Computed values

DFT-HSE06 run on O_i point defect near the interface of a-SiO2 on a-InGaZnO4, 3.7 Å from interface 1 in a-InGaZnO4, bonded to 1 O for q = +2 and to 2 Ga + 1 In for q = -2 (remark: one site in one model; a metastable level; the glass itself may hold the carrier; includes a wider rearrangement of the stack; not converged with the cell's size; its depth differs with its charge; this method missed its lab check) finished: (+2/+1) charge transition level above the VBM of amorphous InGaZnO4 = 2.11 eV, energy from the +2/+1 transition level up to the amorphous InGaZnO4 CBM = 0.51 eV, (+2/+1) charge transition level above the VBM of amorphous SiO2 = 2.49 eV, energy from the +2/+1 transition level up to the amorphous SiO2 CBM = 4.99 eV, (-1/-2) charge transition level above the VBM of amorphous InGaZnO4 = 1.69 eV, energy from the -1/-2 transition level up to the amorphous InGaZnO4 CBM = 0.94 eV